First-principles data

Formula; Symmetry; Case; Method; Result; observed
cubic CsH; Pm-3m; -; r2SCAN+rVV10; "density ρ 4.17 g/cm3; energy relative to competing phases -80 meV atom⁻¹; cohesive energy E_c 1.86 eV per atom"; "CsH (Fm-3m): cohesive energy 82 kcal/mol; CsH (cubic, Fm-3m): density 3.42 g/cm³ (298 K)"
ThCrH8; Amm2; -; GGA-PBE; "density ρ 6.55 g/cm3; energy relative to competing phases 41 meV atom⁻¹; cohesive energy E_c 3.04 eV per atom; electronic DOS g(E_F) 0.18 per eV per atom"; -
body-centered cubic Rb; -; -; r²SCAN; "density ρ 1.50 g/cm3; energy relative to competing phases 1 meV atom⁻¹; cohesive energy E_c 0.75 eV per atom; electronic DOS g(E_F) 0.84 per eV per atom"; density 1.53 g/cm³ (at STP), cohesive energy 80.9 kJ/mol (enthalpy of atomisation)
La2NiO3(OH)F; Ama2; -; r2SCAN+U; "density ρ 6.40 g/cm3; energy relative to competing phases 101 meV atom⁻¹"; -
Mn5B2P; I4/mcm; -; GGA-PBE; "density ρ 6.99 g/cm3; energy relative to competing phases -1 meV atom⁻¹; cohesive energy E_c 4.90 eV per atom; electronic DOS g(E_F) 0.90 per eV per atom"; -
orthorhombic Tl4(CO3)Cl2; Pmm2; -; r2SCAN+rVV10; "density ρ 7.07 g/cm3; cohesive energy E_c 4.03 eV per atom"; -
NaAuTe; P63/mmc; -; r²SCAN; "density ρ 7.22 g/cm3; energy relative to competing phases 13 meV atom⁻¹; cohesive energy E_c 2.87 eV per atom; electronic DOS g(E_F) 0.026 per eV per atom"; -
trigonal LiCo(CN2)2; P-3m1; spin-restricted; r²SCAN; "density ρ 3.23 g/cm3; cohesive energy E_c 5.25 eV per atom"; -
Mn2RuPd; Fm-3m; -; r²SCAN; "density ρ 9.30 g/cm3; cohesive energy E_c 4.43 eV per atom; electronic DOS g(E_F) 0.96 per eV per atom"; -
cubic LiBeN; P213; -; GGA-PBE; "density ρ 2.12 g/cm3; energy relative to competing phases 46 meV atom⁻¹; cohesive energy E_c 4.36 eV per atom"; -
tetragonal Na2AuAs; P41; -; r²SCAN; "density ρ 5.68 g/cm3; energy relative to competing phases 101 meV atom⁻¹; cohesive energy E_c 2.60 eV per atom"; -
hexagonal KAlGeO4; P63; -; r²SCAN; "density ρ 3.14 g/cm3; cohesive energy E_c 5.28 eV per atom"; -
hexagonal CrRh; P63/mmc; -; r²SCAN; "density ρ 9.37 g/cm3; energy relative to competing phases 85 meV atom⁻¹; electronic DOS g(E_F) 0.85 per eV per atom"; -
monoclinic VMoF5; C2/c; -; r2SCAN+U; "density ρ 3.31 g/cm3; energy relative to competing phases 141 meV atom⁻¹"; -
orthorhombic NaBeN; Pnma; -; r²SCAN; "density ρ 2.23 g/cm3; energy relative to competing phases 38 meV atom⁻¹; cohesive energy E_c 3.93 eV per atom"; -
orthorhombic Zr4Ga2As3S3; Cmm2; -; GGA-PBE; "density ρ 6.24 g/cm3; energy relative to competing phases 35 meV atom⁻¹; cohesive energy E_c 5.12 eV per atom; electronic DOS g(E_F) 0.20 per eV per atom"; -